{"formula": "Pd6Cu5Ge", "sg": "Cmmm", "xc": "DFT (r2SCAN)", "mean interband ε2 from 800 to 2500 nm": 38}
{"formula": "C13H13F2IN2", "sg": "P-1, triclinic", "xc": "r²SCAN+rVV10", "energy above hull [meV/atom]": 290, "cohesive energy [eV/atom]": 4.78, "density [g/cm³]": 1.92, "formation energy with spin-orbit coupling [eV/atom]": -0.153}